First-principles data

When Pb on the Co site in Heusler FeCo2Ga (substituted fraction x = 1/16) is calculated with r2SCAN, the density of states within about 0.4 eV of the Fermi level is 0.296 states/eV per atom, the spin polarisation near the Fermi level is 2.57 %, the net spin moment of the cell is 44.96 μB and the largest spin moment on one atom is 3.092 μB.
When Ta3Mo3Si8 [Amm2] is calculated with r2SCAN, the density of states within about 0.4 eV of the Fermi level is 0.299 states/eV per atom and the energy of mixing from Mo3Si4 and Ta3Si4 in the I4/mmm structure is 4.982 meV/atom.
When Ta3Nb3As2P4 [Imm2] is calculated with HSE06, the density of states within about 0.4 eV of the Fermi level is 0.132 states/eV per atom.
We ran PBEsol on Ga on the Co site in C15 TiCo2 [Fd-3m] (25% Ga substitution) (remark: doubtful: the average over energy may be far from the value at the Fermi level itself, and can even change the other way) and found that its density of states within about 0.4 eV of the Fermi level is 1.270 states/eV per atom.
When a neutral vacancy on the Pt sublattice (site 4 of 5) in VMoPt14 [P4/mmm] (32-atom host supercell) is calculated with PBEsol, the density of states within about 0.4 eV of the Fermi level is 0.998 states/eV per atom, the net spin moment of the cell is 0.000 μB and the largest spin moment on one atom is 0.000 μB.
We ran BEEF-vdW on Sc4Au3Ge [R-3m] and found that its density of states within about 0.4 eV of the Fermi level is 0.882 states/eV per atom.
When a neutral Sb-on-Sc antisite in ScAg2Sb [P4/mmm] (32-atom host supercell) is calculated with HSE06, the density of states within about 0.4 eV of the Fermi level is 0.235 states/eV per atom.
When L12 TaRh3 is calculated with r2SCAN, the density of states within about 0.4 eV of the Fermi level is 0.577 states/eV per atom.
We ran r2SCAN on a neutral B interstitial defect in Sc3AlO [Pm-3m] (40-atom host supercell) and found that its density of states within about 0.4 eV of the Fermi level is 0.606 states/eV per atom.
We ran LDA on a neutral Ni vacancy in Sc2NiGa [P4/mmm] (32-atom cell) and found that its density of states within about 0.4 eV of the Fermi level is 0.696 states/eV per atom.
We ran r2SCAN on a neutral In vacancy in AuCu2In [I-4m2] (36-atom cell) and found that its density of states within about 0.4 eV of the Fermi level is 0.287 states/eV per atom.
We ran PBEsol on a neutral Mg-on-Rh antisite (8-fold site) in Mg5Rh6Bi [C2/m] (36-atom host supercell) and found that its density of states within about 0.4 eV of the Fermi level is 0.297 states/eV per atom.
When a neutral Zn-on-Mg antisite in Ca5MgZn2 [Fmmm] (32-atom host supercell) is calculated with HSE06, the density of states within about 0.4 eV of the Fermi level is 0.755 states/eV per atom.
When Pt4Zn2CdAl [Amm2] is calculated with HSE06 (remark: doubtful), the density of states within about 0.4 eV of the Fermi level is 0.194 states/eV per atom.
When a neutral vacancy on the Si sublattice in SrIr2Si2 [I4/mmm] (45-atom host supercell) is calculated with r2SCAN, the density of states within about 0.4 eV of the Fermi level is 0.308 states/eV per atom.
We ran BEEF-vdW on ZrNi2Si2 [I4/mmm] and found that its density of states within about 0.4 eV of the Fermi level is 0.603 states/eV per atom.
We ran PBEsol on a neutral Te-on-In antisite in Ba2InTe4 [P2_1/m] (28-atom host supercell) (remark: doubtful) and found that its density of states within about 0.4 eV of the Fermi level is 0.135 states/eV per atom.
When Na on the Pt site in PtTe [R-3m] (substituted fraction x = 1/14) is calculated with r2SCAN+rVV10, the density of states within about 0.4 eV of the Fermi level is 0.468 states/eV per atom.
We ran r2SCAN on Sb on the Ge site (5-fold site) in Ca2Ir4ZnGe3 [C222] (substituted fraction x = 1/9) and found that its density of states within about 0.4 eV of the Fermi level is 0.372 states/eV per atom.
When BaSrScTiO6 [F-43m] is calculated with HSE06, the density of states within about 0.4 eV of the Fermi level is 0.454 states/eV per atom, the shear modulus (Hill average) is 87.13 GPa, the Young's modulus (Hill average) is 220.5 GPa, the highest zone-centre vibration of the computed cell is 773.1 cm⁻¹, the Poisson's ratio (Hill average) is 0.266 and the longitudinal speed of sound in a polycrystal is 7.228 km/s.
When Mn on the Ni site (site 3 of 3) in IrCo8Ni3 [P3m1] (11.1% Mn substitution) is calculated with PBEsol, the density of states within about 0.4 eV of the Fermi level is 1.123 states/eV per atom, the spin polarisation near the Fermi level is -36.63 %, the net spin moment of the cell is 47.45 μB and the largest spin moment on one atom is 2.934 μB.
When C on the N site in ScHfN2 [P6_3/mmc] (substituted fraction x = 1/16) is calculated with TM, the density of states within about 0.4 eV of the Fermi level is 0.257 states/eV per atom.
When Nb on the vanadium site (next to 4 Ti and 4 V) in TiV2Ir [F-43m] (substituted fraction x = 1/16) is calculated with HISS, the density of states within about 0.4 eV of the Fermi level is 0.683 states/eV per atom.
When the neutral La self-interstitial in LaMn4Al8 [I4/mmm] (26-atom host supercell) is calculated with PBEsol (remark: not the ground state), the density of states within about 0.4 eV of the Fermi level is 0.729 states/eV per atom, the spin polarisation near the Fermi level is -11.47 %, the net spin moment of the cell is 14.39 μB and the largest spin moment on one atom is 2.066 μB.